DFT results

formula  symmetry  method  remark  ΔH_mix relative to HgSnS (P3m1) and HgPbS (P3m1) [meV/atom]
Hg4Sn3PbS4  P3m1  PBEsol  doubtful: the cell and its end members may not have kept one structure  -5.159